According to r2SCAN meta-GGA, orthorhombic (oIII, Pca2_1) Hf0.5Zr0.5O2 with 1.56% of its oxygen sites left vacant without charge compensation ((001) film at -2% biaxial strain, one quasi-random Hf16Zr16O63 cell, uniform polarization reversal through the tetragonal structure) (remark: the same calculation in r2SCAN+rVV10 missed its lab check; real films switch at far lower fields) has an intrinsic coercive field from max. dE/dP along the path, forward switching of 14.9 MV/cm and an intrinsic coercive field for backward switching, from the steepest slope of the energy path of 14.7 MV/cm.